First-principles data

We ran RPBE//rev-vdW-DF2 on Mo(CH3C(O)CHC(CH2)O)/Mo(321) (remark: the same calculation in rev-vdW-DF2 missed its lab check) and found that its ΔE_form (ref. Mo(s), CH4(g), H2O(g), H2(g)) is 5.22 eV. We ran RPBE//rev-vdW-DF2 on Ru(Me-amd) adsorbed on Ru(0001) (Me-amd: N,N'-dimethylacetamidinate) (remark: the same calculation in rev-vdW-DF2 missed its lab check) and found that its ΔE_form (ref. Ru(s), CH4(g), NH3(g), H2(g)) is 6.34 eV.